1. Si vacancy near the SiO$_2$-covered polar faces of 4H-SiC, 0.7 Å into the 4H-SiC from interface 1, the Si face, (0001), of 4H-SiC against SiO2, at a site bonded to 3 C + 1 O: hybrid DFT (HSE06) (remark: one site in one model; a metastable level; includes a wider rearrangement of the stack; its rebonding leaves an atom further out short of a bond; not converged with the cell's size; a broken-symmetry spin state; this method missed its lab check) transition level above valence band of 4H-SiC (-1/-2) 2.06 eV, transition level below conduction band of 4H-SiC (-1/-2) 1.07 eV, transition level above valence band of amorphous SiO2 (-1/-2) 4.24 eV, transition level below conduction band of amorphous SiO2 (-1/-2) 3.23 eV